Computed values

rev-vdW-DF2 predicts that the band of the bend of SiH bonded to three Si (2 modes per cell) at the reacting site after the step SiH2Cl2(g) → SiHCl2* + H* (at the two atoms of one dimer (bare Si and bare Si)) on clean Si(001)-2×1 (2.4 nm² cell) (remark: not checked against measurements; the product may have lower forms) has an infrared intensity I⊥ (per cell, field perpendicular to the surface plane) of 0.5 km/mol. rev-vdW-DF2 gives the band of the O-H stretch of OH bonded to Si (2 modes per cell) at the reacting site before the step O-H* + Ru(EtCp)(dmpd) → O-Ru(EtCp)* + Hdmpd (dmpd = 2,4-dimethylpentadienyl) on Q³ α-cristobalite SiO₂(101) surface (4.9 SiOH nm⁻²) (slab model with a cell area of 1.6 nm²) (remark: not checked against measurements) an infrared intensity I⊥ (per cell, field perpendicular to the surface plane) of 6.0 km/mol.